Crystal; Space group; Case; Functional; Result; measured
Heusler VFe2Al; -; ε_biax = +0.5% in the (001) plane; r2SCAN meta-GGA; "density 6.904 g/cm³; mean distance to the nearest neighbour 2.456 Å; shortest distance from Fe to its first shell of neighbours 2.456 Å; longest distance from Fe to its first shell of neighbours 2.456 Å; strain normal to the (001) plane -0.274 %"; -
anatase HfO2; -; -; DFT (PBEsol); "density 8.474 g/cm³; mean distance to the nearest neighbour 2.048 Å; lattice constant a 3.973 Å; lattice constant c 10.46 Å; mean distance from the Hf site to its 6 nearest neighbours 2.071 Å"; HfO2 (tetragonal, P42/nmc): density 10 g/cm³
Cs2NiF4; I4/mmm; -; HSE06 hybrid DFT; "density 5.008 g/cm³; mean distance to the nearest neighbour 2.309 Å; lattice constant a 4.230 Å; lattice constant c 14.85 Å; mean distance from the Ni site to its 6 nearest neighbours 2.070 Å"; -
intermetallic MnPt6Zn; No. 123; -; r2SCAN meta-GGA; "density 18.01 g/cm³; mean distance to the nearest neighbour 2.757 Å; lattice constant a 3.909 Å; lattice constant c 7.789 Å; mean distance from the Mn site to its 12 nearest neighbours 2.763 Å"; -
intermetallic TaZnAl2; No. 123; -; r2SCAN meta-GGA; "density 8.182 g/cm³; mean distance to the nearest neighbour 2.770 Å; lattice constant a 3.972 Å; lattice constant c 3.862 Å; shortest distance from Zn to another atom 2.770 Å"; -
zinc iron selenide (ZnFe2Se4); No. 12; -; DFT (PBEsol); "density 6.835 g/cm³; mean distance to the nearest neighbour 2.405 Å; lattice constant a 12.69 Å; lattice constant b 3.586 Å; lattice constant c 5.947 Å; β of the conventional cell 117.7 °"; -
Ba2CuCl6; I4/mmm; -; r2SCAN meta-GGA; "density 4.029 g/cm³; mean distance to the nearest neighbour 2.694 Å; lattice constant a 4.968 Å; lattice constant c 18.40 Å; mean distance from the Cl site to its first shell of neighbours 3.175 Å"; -
Mg2Hg5Se2Te5; No. 160; -; r2SCAN meta-GGA; "density 6.635 g/cm³; mean distance to the nearest neighbour 2.755 Å; lattice constant a 4.549 Å; lattice constant c 77.42 Å; mean distance from the Hg site to its 4 nearest neighbours 2.805 Å"; -